First-principles data

Compound & Symmetry & System & Theory & Remark & Density of states within about 0.2 eV of the Fermi energy [states/eV per atom] \\
\hline
Cu3 Pt1 & P6₃/mmc, hexagonal & (0001) surface plane, film 10.6 angstroms in thickness & PBEsol & doubtful & 0.428 \\
Cu1 Sc1 Y1 & - & slab model of the (110) surface, thickness t ≈ 12 Å (ordered-cell indices), Zn substitution at the outermost Cu sites & r²SCAN & - & 1.292 \\